amorphous Ga-Zn-O with Ga:Zn = 1:5, Zn atom (bonded to 4 O; 3.00 Å from the defect) at an O vacancy (charge +2; the missing O was bonded to 4 Zn; nearest metals Zn at 2.1 Å, Zn at 2.4 Å, Zn at 2.5 Å, Zn at 2.5 Å and Zn at 3.0 Å) by r²SCAN (remark: not checked against measurements; a learned potential made the glass; without the cell's charged background, about 0.2 eV higher per unit of positive charge; with the core hole its sign may differ) -> initial-state Zn 1s binding-energy shift (relative to its element's mean in the defect-free film) 0.69 eV, initial-state Zn 1s binding-energy shift (relative to the same atom without the defect) 0.08 eV
amorphous Ga-Zn oxide (Ga:Zn = 1:2), Zn atom (bonded to 4 O; 2.44 Å from the defect) at interstitial H (charge -1; as a hydroxyl; nearest metals Zn at 2.4 Å, Ga at 2.6 Å, Zn at 2.6 Å, Ga at 2.6 Å and Zn at 3.0 Å) by r²SCAN (remark: not checked against measurements; a learned potential made the glass; metals trap two of the electrons, and in HSE06 such forms are almost never as stable as charge +1; without the cell's charged background, about 0.2 eV higher per unit of positive charge; with the core hole its sign may differ) -> initial-state Zn 1s binding-energy shift (relative to its element's mean in the defect-free film) -0.41 eV, initial-state Zn 1s binding-energy shift (relative to the same atom without the defect) -0.65 eV
amorphous In-Zn-O with In:Zn = 1:5, Zn atom (bonded to 4 O; 3.90 Å from the defect) at an O vacancy with one H 4.0 Å away (charge -1; as H on metal; the missing O was bonded to 4 Zn; the metals nearest to the vacant site are In at 1.9 Å, Zn at 2.0 Å, Zn at 2.0 Å, Zn at 2.0 Å and In at 3.2 Å) by r²SCAN (remark: not checked against measurements; a learned potential made the glass; it may ionize in a larger cell; metals trap two of the electrons, and in HSE06 such forms are almost never as stable as charge +1; without the cell's charged background, about 0.2 eV higher per unit of positive charge; with the core hole its sign may differ) -> initial-state Zn 1s binding-energy shift (relative to its element's mean in the defect-free film) 0.02 eV, initial-state Zn 1s binding-energy shift (relative to the same atom without the defect) -0.34 eV
amorphous In-Zn-O with In:Zn = 2:1, Zn atom (bonded to 4 O; 3.17 Å from the defect) at interstitial H (charge +1; as a hydroxyl; nearest metals In at 2.6 Å, In at 2.6 Å, In at 2.7 Å, Zn at 2.8 Å and Zn at 2.9 Å) by r²SCAN (remark: not checked against measurements; a learned potential made the glass; without the cell's charged background, about 0.2 eV higher per unit of positive charge; with the core hole its sign may differ) -> initial-state Zn 1s binding-energy shift (relative to its element's mean in the defect-free film) 0.30 eV, initial-state Zn 1s binding-energy shift (relative to the same atom without the defect) -0.01 eV